Simulation summary

r²SCAN+rVV10 gives a Mg atom (in C5H5Mg; bonded to 5 C, and to Si of the surface) of the adsorbed product of the step Si-H* + MgCp2 → Si-Mg(C5H5)* + CpH on H-terminated Si0.5Ge0.5(100)-(2×1) (one H per dimer atom) (adsorbate coverage of 0.82 per nm²) (remark: one random arrangement of the alloy; the product may have lower forms) a bond length Mg-C of 2.30 Å, a bond length Mg-Si (to the surface) of 2.55 Å and a height above the adsorbate-free surface's top heavy atom of 2.4 Å.